DFT results

gas-phase ion-pair formation e⁻ + BEt2Cl → BEtCl⁺ + C2H5⁻ + e⁻ by PBE0-D3(BJ)//ωB97X-D3(BJ) (remark: not checked against measurements) -> thermochemical threshold energy at 0 K 11.21 eV
gas-phase protolysis WH2Cp2 + HI → WHCp2I + H2 by PW6B95-D3(BJ)//ωB97X-D3(BJ) (remark: the same calculation in ωB97M-V missed its lab check on activation energies) -> activation enthalpy at 298 K (from separated reactants, singlet path) 71.6 kJ/mol
aqueous cleavage of the Si-C bond of Si(OH)3-CH2SiH3 (a cluster model of SiC or SiCO) by water (helped by ethylenediamine), 3 additional explicit water molecules, 1 M etchant, associative mechanism by LC-ωPBE-D3(BJ)/SMD//B3LYP-D4 (remark: this method missed its lab check) -> Gibbs energy barrier at 25 °C (largest rise from the reactants or any minimum reached first) 129.1 kJ/mol, log10 of the Eyring rate per bond in s⁻¹ (25 °C, 1 mol/L of etchant) -9.8
*CH₃CH₂C(O)CHCCC → *CH₃CHC(O)CHCCC + *H over Ir(211) by rev-vdW-DF2 -> C-H distance in the transition state (breaking bond) 1.30 Å, magnitude of the transition state's imaginary frequency (rigid slab) 71 cm-1, net Bader charge on the adsorbate in the transition state -0.85 e, zero-point correction to the forward barrier -0.16 eV